DFT results

DFT-LDA predicts that Si₅CGe₄ (Imm2) has a calculated band gap of 0.00 eV.
GW (G0W0@PBE) gives In2AlGaP4 (Pm) a calculated band gap of 1.99 eV. When Al0.25Ga0.25In0.5P (alloy, F-43m) is measured, the band gap is 2.25 eV (disordered alloy, at direct-indirect crossover composition).
r²SCAN+rVV10 predicts that the (101) surface of Cd (cadmium) (I4/mmm) (t_film = 13.9 Å) has a calculated band gap of 0.00 eV. Experimentally, bulk Cd (P63/mmc) has a band gap of 0 eV (a metal, no gap).
TPSS gives the (010) surface of LiCaN (Pnma) (t_film = 5.4 Å) a calculated band gap of 0.66 eV.
HSE06@PBE predicts that a sheet of Sn2S3Se (C2/m) (2 layers) has a calculated band gap of 1.87 eV.
revPBE gives a (0001)-oriented film of Te (tellurium) (with a thickness of about 12 Å) a calculated band gap of 0.25 eV.
HSE06@PBE predicts that the (110) surface of BC₂N (P222₁) (t_film = 5.1 Å) has a calculated band gap of 2.48 eV. In experiments on bulk BC2N (phase not stated), the band gap is 2.0 eV.
DFT (PBE) gives Mg2CdPI3 (P4/mmm) a calculated band gap of 0.00 eV.
DFT-LDA gives the (110) surface of Cr3MnGaAl (P4mm) (8.2 Å film) (remark: doubtful) a calculated band gap of 0.00 eV.
DFT (PBEsol) predicts that the (110) surface of ordered Hf₀.₅Zr₀.₅O₂ (I4₁/a) (t_film = 3.6 Å) has a calculated band gap of 3.65 eV.
vdW-DF predicts that MnCo₃ (Pmmm) has a calculated band gap of 0.00 eV.
HSE03 gives a two-dimensional crystal of PbGeBr₂I₂ (P2/m) (3-layer stack) a calculated band gap of 2.61 eV.
DFT (PBEsol) predicts that the (100) surface of KGaF4 (I-4m2) (14.9 Å film) has a calculated band gap of 4.68 eV.
LDA (VWN) predicts that GaBi (gallium bismuthide) (P4/nmm) has a calculated band gap of 0.00 eV.
WC predicts that a (100)-oriented film of HfSi (hafnium monosilicide) (~14 Å thick, outermost Hf replaced by Zr) has a calculated band gap of 0.00 eV.
DFT (PBE) predicts that ordered Ga₀.₆Al₀.₄As (R3m) has a calculated band gap of 0.61 eV. When Ga0.6Al0.4As (alloy, F-43m) is measured, the band gap is 1.92 eV (film, 296 K, band-edge photoluminescence peak energy, composition by AES).